Relaxed structures from a DFT study of N on O's site near the interface of amorphous Al2O3 on amorphous In3GaZn2O8

They can include metastable forms and reference structures, such as a clean host or a free molecule. Learned potentials proposed many of the starting structures, and made any amorphous part.

A periodic cell (Al52Ga10In30NO157Zn20, net moment 1 μB), relaxed in r2SCAN:
270
Lattice="11 0 0 0 11 0 0 0 26.1985" pbc="T T T"
O 0.368 10.123 0.192
In 8.301 3.492 0.309
O 7.523 9.442 0.255
In 2.535 3.755 0.605
O 5.568 7.108 0.613
Zn 6.886 0.198 0.829
Zn 3.556 0.373 0.768
O 9.256 5.176 0.98
Ga 5.736 5.22 1.055
In 3.49 7.447 1.092
In 9.388 9.137 1.119
O 5.953 3.167 1.155
O 1.342 7.765 1.171
O 3.853 5.206 1.418
In 0.11 6.055 1.423
Zn 0.038 2.472 1.575
O 9.171 2.254 1.706
O 3.282 9.699 1.722
O 3.294 2.062 1.909
Zn 1.343 9.744 1.946
O 1.035 4.007 2.264
O 9.435 7.494 2.429
O 5.846 0.108 2.464
O 0.86 0.832 2.55
O 8.85 10.546 2.587
Zn 8.467 5.71 2.677
In 5.322 2.126 2.817
O 6.537 5.617 2.762
O 3.961 7.282 3.152
Zn 4.126 5.2 3.41
Ga 10.338 0.134 3.498
Ga 2.34 1.565 3.457
Zn 8.866 2.753 3.523
In 4.313 9.491 3.542
O 0.587 6.54 3.619
O 0.243 9.471 3.621
O 7.16 1.985 3.947
O 9.449 4.526 4.014
Ga 10.197 7.747 4.13
O 4.713 3.548 4.229
O 6.168 8.94 4.223
In 7.284 10.715 4.174
O 3.58 0.418 4.265
In 0.658 4.461 4.313
Zn 2.338 7.151 4.282
O 10.027 1.522 4.613
In 6.438 6.9 4.565
O 2.668 5.317 4.827
O 1.782 2.605 4.871
O 8.553 7.152 5.044
O 2.98 8.754 5.201
Zn 1.201 9.505 5.352
In 6.347 2.9 5.644
O 8.855 10.175 5.601
O 6.871 5.011 5.69
O 10.87 8.122 5.897
Zn 4.343 0.522 6.042
O 6.39 0.519 6.014
In 8.979 5.029 6.062
In 3.19 3.89 6.156
O 0.126 4.866 6.312
O 5.186 6.959 6.275
In 9.155 1.054 6.492
Zn 1.208 1.596 6.485
O 4.553 2.387 6.628
O 8.161 2.98 6.778
O 1.24 10.676 6.837
In 8.901 8.434 6.873
Zn 0.426 6.596 7.058
In 3.924 8.307 7.109
Zn 5.886 5.505 7.318
O 10.649 1.965 7.494
O 4.329 10.346 7.62
O 2.152 2.854 7.704
O 9.398 6.455 7.666
O 1.827 7.801 7.844
O 7.189 8.773 8.022
In 6.462 10.799 8.035
O 4.208 4.73 8.079
Ga 0.957 9.505 8.196
O 8.394 0.588 8.442
In 4.012 2.571 8.707
O 10.208 9.179 8.774
O 5.969 1.755 8.945
In 7.813 2.809 8.881
O 6.874 4.854 8.924
In 0.402 3.026 9.037
O 4.394 8.086 9.238
Zn 8.672 5.647 9.26
O 9.514 3.91 9.728
Zn 2.357 7.571 9.78
O 1.832 9.704 9.823
In 3.974 10.157 9.878
O 3.268 1.124 10.031
In 4.89 5.22 10.038
In 6.588 8.215 9.951
O 6.096 10.258 10.218
In 9.264 0.152 10.274
Ga 10.194 8.1 10.322
O 10.874 1.408 10.408
O 1.829 3.713 10.361
O 8.545 7.239 10.433
O 0.588 6.961 10.561
Zn 1.505 0.464 10.677
O 4.636 3.29 10.744
O 7.99 1.791 10.904
Zn 5.994 1.703 10.955
O 3.249 6.328 11.011
O 6.047 6.522 11.155
Ga 3.012 2.765 11.578
O 9.907 9.531 11.553
In 1.467 5.326 11.669
In 9.331 3.112 11.848
O 3.719 9.513 11.993
Zn 7.889 6.398 12.145
O 2.078 1.344 12.339
In 4.504 7.479 12.3
O 10.838 4.388 12.558
O 7.922 4.54 12.578
O 5.274 1.263 12.682
O 6.243 8.606 12.657
O 2.82 4.14 12.825
Zn 5.476 10.374 12.792
O 9.934 1.516 13.231
Ga 9.931 8.891 13.32
O 8.662 7.559 13.528
Ga 0.745 1.392 13.57
In 2.406 9.363 13.616
O 0.584 8.132 13.733
O 3.388 7.497 14.002
Ga 5.83 2.089 14.207
O 5.625 3.935 14.199
Al 0.02 4.246 14.292
Al 7.494 4.229 14.267
Zn 3.786 4.54 14.343
O 7.635 2.44 14.507
N 1.192 10.831 14.518
In 7.086 8.516 14.578
O 6.328 10.473 14.652
O 0.844 2.78 14.758
O 1.183 5.432 14.814
O 9.478 9.938 14.813
O 9.416 4.522 14.992
In 9.089 1.104 15.195
Al 0.74 7.082 15.156
O 7.233 5.691 15.361
O 3.131 9.434 15.692
O 5.177 1.586 15.915
O 3.973 5.787 15.882
O 10.143 7.244 15.94
Al 3.645 7.674 15.877
O 5.591 7.679 15.923
Al 8.922 5.932 15.974
Al 6.09 0.078 16.27
O 2.908 3.52 16.272
Al 9.713 8.973 16.337
Al 1.814 10.451 16.316
Al 5.702 5.841 16.386
O 1.934 7.123 16.42
Al 1.165 2.596 16.53
Al 2.2 5.23 16.521
O 8.016 8.521 16.61
O 10.307 2.007 16.723
O 7.776 0.394 16.776
O 2.021 1.097 16.867
Al 4.439 2.882 16.945
O 0.254 9.682 16.968
O 0.503 4.235 17.122
O 5.664 4.177 17.217
O 5.465 9.867 17.39
Al 9.719 3.531 17.462
O 8.825 5.115 17.538
Al 6.479 8.28 17.487
O 7.965 2.852 17.864
O 3.926 7.76 17.888
O 6.582 6.408 17.953
Al 7.2 4.432 18.114
O 2.55 10.218 18.217
O 2.457 5.299 18.324
Al 7.871 1.189 18.35
O 4.149 2.012 18.44
Al 4.076 9.415 18.366
Al 2.492 1.105 18.712
Al 0.791 9.585 18.705
O 1.365 2.532 18.797
Al 2.673 6.946 18.842
Al 1.073 4.36 19.031
O 6.428 0.583 19.197
O 1.294 7.973 19.189
O 6.787 8.554 19.245
O 10.103 3.449 19.261
O 10.109 9.067 19.301
O 9.28 0.844 19.378
O 10.988 5.713 19.497
O 0.75 0.181 19.581
Al 10.834 1.826 19.56
Al 7.171 6.817 19.675
Al 5.019 1.536 19.944
O 7.438 4.736 19.873
Al 10.627 7.41 19.929
Al 9.377 5.02 20.008
O 8.876 6.797 20.046
O 4.496 9.38 20.153
Al 6.344 9.99 20.316
Al 9.435 10.327 20.292
O 3.315 0.865 20.395
O 3.407 6.768 20.463
O 1.841 4.276 20.835
O 5.849 2.843 20.93
O 5.896 6.407 20.862
O 7.931 10.194 21.109
O 0.4 1.894 21.292
Al 6.072 4.655 21.29
Al 4.77 7.766 21.255
O 5.517 0.369 21.419
Al 0.909 0.182 21.486
Al 3.748 10.476 21.504
Al 2.916 5.491 21.561
O 0.094 7.426 21.648
O 2.037 9.82 21.566
O 9.726 4.672 21.727
O 10.371 10.393 21.766
O 6.118 8.772 21.965
Al 1.373 3.091 22.057
O 4.327 4.579 22.173
Al 6.395 1.714 22.253
Al 1.665 8.14 22.387
Al 0.112 5.755 22.55
O 3.596 8.249 22.566
O 8.091 2.142 22.683
O 1.895 6.302 22.74
Al 7.525 9.487 22.672
O 7.122 4.776 22.808
Al 8.682 3.872 22.904
O 2.762 2.393 22.963
O 0.673 4.06 23.291
O 3.925 10.882 23.33
O 0.978 0.415 23.457
Al 4.106 3.416 23.501
O 8.962 8.844 23.487
Al 10.429 9.963 23.458
O 7.005 10.967 23.647
O 5.545 2.376 23.676
Al 2.613 0.878 23.89
O 0.728 8.786 23.874
O 10.114 5.945 23.995
O 4.988 6.383 24.083
Al 8.325 1.211 24.228
Al 6.535 5.702 24.229
Al 4.106 7.842 24.193
Al 5.351 10.73 24.379
O 9.266 3.489 24.545
Al 9.277 7.36 24.486
O 9.772 0.272 24.573
O 7.559 7.048 24.834
O 5.351 9.025 24.815
Al 10.965 4.08 24.893
Al 0.464 0.698 25.35
O 3.981 3.393 25.28
O 2.794 8.026 25.342
O 2.294 0.765 25.576
Al 5.651 2.579 25.597
O 6.563 4.544 25.567
Al 1.002 8.437 25.644
O 7.417 1.742 25.652
O 5.144 0.735 25.831
O 0.334 2.444 25.803
Al 6.535 8.152 25.818
O 10.23 7.842 25.878
O 1.038 5.023 25.966

A periodic cell (Al52Ga10In30NO157Zn20, net moment 1 μB), relaxed in r2SCAN:
270
Lattice="11 0 0 0 11 0 0 0 26.1985" pbc="T T T"
O 7.52 9.477 0.247
O 0.311 10.076 0.211
In 8.233 3.525 0.382
In 2.547 3.756 0.644
O 5.533 7.177 0.626
Zn 6.889 0.236 0.786
Zn 3.56 0.348 0.758
O 9.216 5.186 1.016
Ga 5.726 5.287 1.038
O 5.961 3.202 1.142
In 3.452 7.467 1.092
In 9.376 9.102 1.079
O 1.295 7.74 1.15
O 3.848 5.228 1.42
In 0.082 6.029 1.415
Zn 0.041 2.42 1.621
O 9.17 2.25 1.707
O 3.261 9.684 1.736
O 3.287 2.036 1.922
Zn 1.323 9.71 1.961
O 1.033 3.982 2.271
O 5.852 0.116 2.437
O 9.453 7.495 2.427
O 0.864 0.794 2.571
O 8.872 10.503 2.596
Zn 8.466 5.72 2.728
In 5.337 2.128 2.789
O 6.526 5.642 2.754
O 3.919 7.279 3.161
Zn 4.132 5.197 3.418
Ga 10.343 0.084 3.525
Ga 2.342 1.534 3.487
Zn 8.874 2.732 3.534
O 0.579 6.516 3.628
In 4.285 9.455 3.565
O 0.275 9.441 3.676
O 7.164 1.97 3.942
O 9.451 4.505 4.03
Ga 10.213 7.742 4.139
O 4.717 3.53 4.21
O 6.16 8.927 4.207
In 7.283 10.699 4.151
O 3.543 0.355 4.294
In 0.659 4.44 4.325
Zn 2.316 7.128 4.309
O 10.046 1.502 4.609
In 6.444 6.892 4.568
O 2.67 5.289 4.832
O 1.777 2.568 4.912
O 8.563 7.135 5.039
O 2.957 8.71 5.261
Zn 1.197 9.495 5.442
In 6.33 2.878 5.633
O 8.86 10.155 5.6
O 6.882 4.99 5.672
O 10.863 8.095 5.942
Zn 4.353 0.47 6.049
O 6.38 0.481 5.998
In 8.983 4.994 6.087
In 3.169 3.876 6.186
O 0.13 4.861 6.319
O 5.205 6.935 6.273
In 9.198 1.046 6.483
Zn 1.202 1.59 6.574
O 4.527 2.349 6.605
O 8.15 2.954 6.752
In 8.901 8.395 6.87
O 1.151 10.652 6.947
Zn 0.408 6.569 7.114
In 3.915 8.226 7.146
Zn 5.928 5.492 7.317
O 10.622 2.059 7.523
O 4.363 10.265 7.612
O 9.381 6.421 7.706
O 2.152 2.854 7.774
O 1.804 7.75 7.93
O 4.231 4.702 8.047
In 6.495 10.741 8.011
O 7.245 8.722 8.076
Ga 0.944 9.45 8.307
O 8.416 0.552 8.386
In 4.045 2.535 8.693
In 7.832 2.791 8.847
O 6.001 1.727 8.901
O 6.895 4.85 8.923
O 10.218 9.165 8.98
In 0.407 3.045 9.128
O 4.451 7.976 9.243
Zn 8.681 5.668 9.352
O 9.473 3.884 9.791
In 4.027 10.059 9.845
Zn 2.349 7.5 9.871
O 1.886 9.631 9.901
O 3.352 1.033 9.962
In 4.861 5.246 10.005
In 6.694 8.173 10.034
In 9.368 0.064 10.158
O 6.144 10.216 10.209
O 10.954 1.342 10.384
O 1.799 3.823 10.456
Zn 1.615 0.462 10.649
O 8.611 7.203 10.635
Ga 10.24 8.127 10.621
O 4.635 3.287 10.71
O 0.594 6.928 10.72
O 7.99 1.647 10.844
Zn 5.968 1.613 10.884
O 3.277 6.295 11.087
O 6.102 6.435 11.172
Ga 3.038 2.874 11.592
O 9.953 9.658 11.678
In 9.14 2.985 11.847
In 1.453 5.367 11.908
O 3.908 9.446 11.955
O 2.172 1.387 12.308
In 4.641 7.417 12.325
Zn 7.877 6.395 12.366
O 5.344 1.135 12.613
O 10.927 3.535 12.625
O 6.5 8.54 12.602
Zn 5.697 10.282 12.62
O 7.977 4.478 12.704
O 2.84 4.13 12.932
O 10.011 1.023 13.295
Ga 0.727 1.773 13.327
Ga 10.534 10.074 13.452
In 2.631 9.45 13.592
O 0.644 8.504 13.74
O 0.603 5.744 13.857
O 3.496 7.517 13.964
O 5.608 3.675 14.14
O 8.441 6.981 14.119
Ga 5.89 1.833 14.199
Al 7.385 4.065 14.331
Al 10.926 4.202 14.29
N 1.201 10.823 14.343
O 7.71 2.286 14.418
Zn 3.857 4.35 14.459
In 7.261 8.605 14.599
O 6.306 10.486 14.663
O 0.908 2.829 14.81
Al 0.633 7.15 14.894
O 9.339 9.907 14.89
O 9.441 4.375 15.211
In 9.137 1.078 15.346
O 7.118 5.332 15.56
O 3.089 9.371 15.707
Al 8.817 6.061 15.752
Al 3.642 7.61 15.817
O 4.012 5.737 15.892
O 5.627 7.647 15.928
O 5.22 1.544 15.96
O 10.222 7.244 15.953
O 1.904 6.853 16.054
Al 1.794 10.477 16.197
Al 6.106 0.038 16.325
O 2.987 3.504 16.294
Al 9.751 8.908 16.36
Al 5.676 5.83 16.477
Al 1.219 2.614 16.579
Al 2.33 5.197 16.659
O 8.058 8.49 16.684
O 7.773 0.396 16.833
O 2.044 1.082 16.809
O 10.37 2.07 16.76
O 0.627 4.358 16.93
O 0.277 9.718 16.908
Al 4.501 2.841 16.996
Al 9.737 3.73 17.209
O 5.597 4.177 17.381
O 5.459 9.82 17.401
O 8.849 5.29 17.512
Al 6.504 8.26 17.489
O 8.006 2.941 17.725
O 3.789 7.732 17.833
Al 7.246 4.516 18.047
O 6.539 6.432 17.998
O 2.563 10.243 18.225
Al 7.852 1.313 18.34
Al 4.045 9.38 18.334
O 2.477 5.327 18.412
O 4.127 1.971 18.457
Al 0.805 9.642 18.647
Al 2.482 1.096 18.692
O 1.394 2.598 18.666
Al 2.648 6.971 18.942
Al 1.036 4.405 19.049
O 10.184 3.566 19.081
O 1.278 8.026 19.149
O 6.414 0.661 19.163
O 10.107 9.147 19.243
O 6.768 8.573 19.255
O 9.263 0.946 19.353
Al 10.82 1.906 19.425
O 0.75 0.26 19.48
O 0.01 5.807 19.451
Al 7.165 6.841 19.695
O 7.458 4.771 19.84
Al 9.382 5.083 19.879
Al 10.603 7.486 19.893
Al 5 1.575 19.977
O 8.875 6.858 20.032
O 4.475 9.388 20.131
Al 9.412 10.406 20.233
Al 6.322 10.038 20.268
O 3.248 0.915 20.434
O 3.385 6.807 20.53
O 1.802 4.322 20.854
O 5.886 6.428 20.88
O 5.849 2.867 20.961
O 7.911 10.26 21.057
O 0.398 1.954 21.183
Al 6.1 4.669 21.285
Al 4.777 7.801 21.286
Al 0.917 0.243 21.389
O 5.496 0.399 21.378
O 2.005 9.843 21.518
Al 3.725 10.5 21.477
O 9.777 4.666 21.582
Al 2.889 5.515 21.614
O 0.077 7.487 21.613
O 10.368 10.464 21.694
O 6.106 8.826 21.976
Al 1.315 3.121 22.051
O 4.307 4.61 22.2
Al 6.449 1.712 22.288
Al 1.634 8.183 22.368
Al 0.035 5.79 22.476
O 3.561 8.296 22.572
Al 7.503 9.606 22.642
O 8.115 2.306 22.672
O 7.13 4.868 22.812
O 1.815 6.323 22.761
Al 8.771 4.11 22.938
O 2.702 2.447 22.996
O 0.57 4.062 23.299
O 3.913 10.928 23.291
O 0.952 0.459 23.399
O 8.934 8.937 23.449
Al 10.412 10.043 23.389
Al 4.087 3.429 23.502
O 6.971 0.107 23.56
O 5.528 2.405 23.68
O 9.759 5.915 23.738
Al 2.584 0.887 23.858
O 0.693 8.842 23.851
O 4.943 6.45 24.098
Al 8.484 1.513 24.242
Al 6.496 5.775 24.216
Al 4.076 7.919 24.2
Al 5.348 10.812 24.335
Al 9.191 7.41 24.392
O 9.78 0.337 24.556
O 9.29 3.377 24.58
O 7.494 7.137 24.821
O 5.314 9.112 24.82
Al 0.026 3.856 24.941
O 3.96 3.404 25.293
O 2.752 8.05 25.341
Al 0.471 0.616 25.354
O 2.292 0.629 25.539
O 7.411 1.795 25.644
Al 5.638 2.597 25.582
O 6.552 4.623 25.568
Al 0.958 8.423 25.612
O 5.137 0.771 25.826
O 10.205 7.777 25.788
Al 6.488 8.222 25.815
O 0.401 2.339 25.853
O 0.979 4.952 25.958

A periodic cell (Al52Ga10In30NO157Zn20, net moment 1 μB), relaxed in r2SCAN:
270
Lattice="11 0 0 0 11 0 0 0 26.1985" pbc="T T T"
O 7.541 9.466 0.247
O 0.329 10.065 0.201
In 8.242 3.504 0.396
In 2.551 3.756 0.638
O 5.548 7.152 0.622
Zn 6.935 0.232 0.815
Zn 3.581 0.353 0.771
O 9.223 5.175 0.996
Ga 5.733 5.262 1.05
In 3.472 7.454 1.099
In 9.399 9.109 1.087
O 5.966 3.183 1.158
O 1.322 7.732 1.151
O 3.855 5.219 1.419
In 0.09 6.027 1.399
Zn 0.051 2.414 1.619
O 9.182 2.235 1.716
O 3.274 9.684 1.728
O 3.292 2.045 1.906
Zn 1.339 9.719 1.952
O 1.036 3.981 2.252
O 5.867 0.106 2.437
O 9.455 7.482 2.398
O 0.87 0.795 2.579
O 8.867 10.52 2.584
Zn 8.469 5.716 2.711
In 5.327 2.114 2.809
O 6.535 5.636 2.753
O 3.964 7.278 3.153
Zn 4.154 5.205 3.423
Ga 10.333 0.096 3.537
Ga 2.355 1.546 3.471
Zn 8.885 2.73 3.541
In 4.318 9.48 3.542
O 0.597 6.514 3.589
O 0.252 9.44 3.618
O 7.166 1.978 3.938
O 9.46 4.51 4.011
Ga 10.216 7.728 4.105
O 4.725 3.539 4.214
O 6.173 8.951 4.235
In 7.296 10.717 4.166
O 3.625 0.421 4.255
In 0.671 4.451 4.305
Zn 2.337 7.138 4.278
O 10.039 1.509 4.63
In 6.452 6.908 4.563
O 2.675 5.305 4.817
O 1.789 2.593 4.875
O 8.568 7.145 5.005
O 2.977 8.752 5.183
Zn 1.2 9.494 5.359
In 6.346 2.896 5.635
O 8.889 10.182 5.582
O 6.886 5.005 5.666
O 10.889 8.088 5.868
Zn 4.372 0.51 6.042
O 6.432 0.537 6.029
In 8.991 5.005 6.06
In 3.173 3.893 6.174
O 5.165 6.924 6.233
O 0.143 4.857 6.302
In 9.148 1.05 6.519
Zn 1.194 1.608 6.505
O 4.544 2.38 6.616
O 8.152 2.98 6.784
O 1.236 10.683 6.829
In 8.934 8.427 6.851
Zn 0.429 6.585 7.061
In 3.928 8.287 7.08
Zn 5.888 5.492 7.29
O 10.631 2.007 7.498
O 9.388 6.429 7.641
O 4.36 10.316 7.593
O 2.138 2.861 7.731
O 1.841 7.793 7.822
O 7.19 8.767 7.947
O 4.196 4.721 8.043
In 6.482 10.796 8.047
Ga 0.964 9.5 8.184
O 8.397 0.615 8.491
In 4.005 2.544 8.695
O 10.218 9.11 8.663
In 7.788 2.838 8.886
O 6.85 4.863 8.902
O 5.96 1.754 8.963
In 0.377 3.041 9.067
O 4.414 8.033 9.182
Zn 8.649 5.664 9.251
O 9.49 3.944 9.768
Zn 2.313 7.579 9.768
O 1.833 9.678 9.819
In 6.585 8.166 9.857
In 3.99 10.105 9.855
O 3.288 1.056 9.955
In 4.813 5.271 9.99
O 6.114 10.198 10.207
Ga 10.134 8.159 10.282
In 9.212 0.272 10.374
O 10.911 1.408 10.418
O 1.735 3.846 10.388
O 8.515 7.247 10.406
O 0.526 7.015 10.546
Zn 1.554 0.474 10.665
O 4.558 3.329 10.725
O 7.936 1.915 10.941
Zn 5.923 1.746 10.956
O 3.203 6.376 11.011
O 6.035 6.512 11.108
O 9.8 9.581 11.467
Ga 2.927 2.941 11.582
In 1.365 5.461 11.731
In 9.237 3.286 11.898
O 3.777 9.461 11.974
Zn 7.921 6.617 12.228
O 2.106 1.465 12.299
In 4.553 7.433 12.305
O 5.299 1.206 12.669
O 10.795 4.458 12.681
O 7.909 4.731 12.702
O 6.293 8.526 12.725
O 2.761 4.282 12.831
Zn 5.514 10.31 12.758
O 9.851 1.714 13.25
Ga 10.187 9.14 13.32
Ga 0.672 1.405 13.419
O 8.823 7.775 13.516
In 2.37 9.235 13.524
N 0.693 10.512 13.503
O 0.627 7.911 13.704
O 3.445 7.441 14.006
Ga 5.792 2.029 14.205
O 5.513 3.892 14.173
Al 7.288 4.243 14.263
Al 0.07 4.161 14.387
Zn 3.708 4.574 14.379
O 7.577 2.491 14.525
In 7.227 8.608 14.593
O 6.345 10.51 14.65
O 0.901 2.651 14.757
O 1.248 5.348 14.891
O 9.489 10.006 14.921
In 9.073 1.166 15.216
Al 0.744 6.995 15.182
O 9.574 4.394 15.329
O 7.272 5.635 15.422
O 3.061 9.443 15.555
O 5.167 1.573 15.928
O 3.996 5.779 15.929
Al 3.667 7.648 15.852
O 5.628 7.683 15.918
O 10.165 7.219 15.995
Al 8.953 5.9 16.07
Al 6.1 0.084 16.279
O 2.934 3.493 16.294
Al 5.716 5.859 16.429
O 1.958 7.12 16.428
Al 9.756 8.965 16.364
Al 1.972 10.337 16.535
Al 1.212 2.547 16.556
Al 2.221 5.202 16.567
O 10.357 1.973 16.748
O 8.057 8.522 16.652
O 7.77 0.415 16.782
O 2.057 1.023 16.801
Al 4.465 2.876 16.962
O 0.347 9.662 16.961
O 0.575 4.219 17.127
O 5.679 4.175 17.237
Al 9.758 3.577 17.326
O 5.465 9.861 17.38
Al 6.506 8.28 17.482
O 8.847 5.161 17.675
O 7.999 2.867 17.813
O 3.928 7.762 17.888
O 6.581 6.422 17.971
Al 7.211 4.416 18.137
O 2.631 10.189 18.244
Al 7.886 1.215 18.345
O 2.486 5.288 18.36
Al 4.157 9.378 18.437
O 4.173 1.996 18.454
Al 2.534 1.101 18.741
O 1.409 2.506 18.736
Al 0.781 9.57 18.742
Al 2.68 6.941 18.857
Al 1.066 4.346 19.021
O 6.448 0.597 19.196
O 10.162 3.453 19.178
O 1.305 7.978 19.206
O 6.771 8.567 19.251
O 10.102 9.074 19.273
O 9.298 0.842 19.36
O 0.793 0.179 19.541
Al 10.848 1.825 19.496
O 0.008 5.735 19.451
Al 7.165 6.822 19.691
O 7.423 4.728 19.885
Al 9.384 5.016 19.896
Al 10.616 7.405 19.92
Al 5.05 1.547 19.979
O 8.874 6.802 20.026
O 4.51 9.374 20.196
Al 6.354 10.005 20.335
Al 9.427 10.332 20.281
O 3.324 0.872 20.415
O 3.404 6.777 20.488
O 1.825 4.269 20.838
O 5.9 6.412 20.883
O 5.863 2.84 20.973
O 7.938 10.208 21.114
O 0.419 1.889 21.238
Al 6.095 4.65 21.313
Al 4.779 7.76 21.302
O 5.531 0.376 21.415
Al 0.926 0.187 21.47
O 2.046 9.817 21.549
Al 3.76 10.486 21.519
O 9.772 4.646 21.609
Al 2.899 5.487 21.569
O 0.073 7.444 21.637
O 10.388 10.392 21.734
O 6.123 8.788 21.997
Al 1.341 3.091 22.055
O 4.319 4.59 22.186
Al 6.459 1.695 22.309
Al 1.652 8.138 22.379
Al 0.048 5.748 22.499
O 3.575 8.246 22.584
O 8.128 2.269 22.678
O 1.835 6.28 22.737
Al 7.509 9.562 22.698
O 7.138 4.841 22.828
Al 8.769 4.063 22.948
O 2.732 2.418 22.991
O 0.591 4.03 23.299
O 3.936 10.905 23.32
O 0.985 0.422 23.426
Al 10.412 9.983 23.434
Al 4.102 3.421 23.506
O 8.942 8.887 23.492
O 6.992 0.076 23.596
O 5.545 2.399 23.691
O 9.799 5.871 23.785
Al 2.613 0.877 23.886
O 0.711 8.797 23.86
O 4.96 6.411 24.094
Al 6.512 5.744 24.237
Al 4.103 7.884 24.212
Al 8.495 1.482 24.258
Al 9.213 7.36 24.433
Al 5.371 10.787 24.37
O 9.795 0.31 24.561
O 9.295 3.344 24.581
O 7.512 7.098 24.846
O 5.344 9.078 24.823
Al 0.024 3.854 24.94
O 3.968 3.392 25.292
O 2.777 8.03 25.343
Al 0.488 0.609 25.358
O 2.306 0.636 25.561
Al 5.649 2.588 25.596
O 6.557 4.585 25.576
Al 0.986 8.401 25.623
O 7.426 1.773 25.66
O 5.15 0.762 25.837
O 0.402 2.333 25.848
O 10.231 7.758 25.81
Al 6.515 8.2 25.834
O 0.989 4.951 25.942
